Calculated properties

Cd2Hg4Se3S3 [P1] / PBEsol / formation energy: -0.3 eV/atom
Lu3ScSe3O4 [Amm2] / rev-vdW-DF2 (remark: doubtful: it includes the strain energy of another functional's geometry) / formation energy: -2.9 eV/atom
RhCuAg3 [Cm] / r2SCAN / formation energy: 0.2 eV/atom
Sr2PtPd [Fm-3m] / LDA / formation energy: -0.6 eV/atom
RhCu5 [P4/mmm] / PBEsol / formation energy: 0.0 eV/atom
InGa2Al2Sb5 [I-4m2] / PBEsol / formation energy: -0.1 eV/atom
TaNiRhZn [I-4m2] / LDA / formation energy: -0.4 eV/atom
YRhTe [F-43m] / SevenNet-0 (machine-learned potential) / formation energy: -1.1 eV/atom
HfMoS2Te2 [P-6m2] / vdW-DF2 / formation energy: -0.8 eV/atom
ScIn2Al [P4/mmm] / vdW-DF2 / formation energy: -0.2 eV/atom
CoPSe [P213] / OFR2 / formation energy: -0.5 eV/atom
tetragonal Cu2HgI4 / SevenNet-l3i5 (machine-learned potential) / formation energy: -0.3 eV/atom
TaNb3SbN3 [Cm] / r2SCAN / formation energy: -0.7 eV/atom
Cu2ZnSnSeS3 [Cm] / mBEEF (remark: doubtful: it includes the strain energy of another functional's geometry) / formation energy: -0.5 eV/atom
Nb2VAl3 [C2/m] / PET-OMat-S (machine-learned potential) / formation energy: -0.3 eV/atom
Ba2SiSe4 [P21/m] / rev-vdW-DF2 (remark: doubtful: it includes the strain energy of another functional's geometry) / formation energy: -1.5 eV/atom
ordered NbAs0.125P0.875 [Cmm2] / PBEsol / formation energy: -1.1 eV/atom
PbSi2Ge2 [Cm] / SCAN (remark: doubtful: it includes the strain energy of another functional's geometry) / formation energy: 0.2 eV/atom
LaRu2RhB2 [Cmmm] / HSE06 (remark: doubtful: it includes the strain energy of another functional's geometry) / formation energy: -0.7 eV/atom
Ca4Cu4As2BiSb [Imm2] / PBEsol / formation energy: -0.7 eV/atom
TiNbGe [P-62m] / SOGGA / formation energy: -0.7 eV/atom
Cu2ZnGeTe4 [I-42m] / r2SCAN / formation energy: -0.2 eV/atom
In3Ga3AlAs7 [R3m] / r2SCAN / formation energy: -0.4 eV/atom
TiNb2Sn [P42/mmc] / MACE-MPA-0 (machine-learned potential) / formation energy: -0.2 eV/atom